First-principles data

formula & symmetry & case & theory & d(In–S) of the most stretched bond at tensile strain ε = 0% [Å] & d(In–S) of the most stretched bond at tensile strain ε = 1% [Å] & d(In–S) of the most stretched bond at tensile strain ε = 2.5% [Å] & d(In–S) of the most stretched bond at tensile strain ε = 5% [Å] & d(In–S) of the most stretched bond at tensile strain ε = 7.5% [Å] & d(In–S) of the most stretched bond at tensile strain ε = 10% [Å] \\
\hline
InP (indium monophosphide) & F$\bar{4}$3m & ordered alloy with S substituting for 1 of 8 P atoms, F$\bar{4}$3m In$_8$P$_7$S cell, zero net charge, [111] tensile loading, transverse and shear stresses relaxed & r²SCAN & 2.635 & 2.647 & 2.668 & 2.716 & 2.783 & 2.865 \\